BaIrGa₂ (Cmcm) by DFT-r2SCAN → unit-cell edge length a 4.210 Å, unit-cell edge length c 7.351 Å, mass density 8.355 g/cm^3, ⟨d_NN⟩ 2.721 Å, min. NN distance for Ir 2.564 Å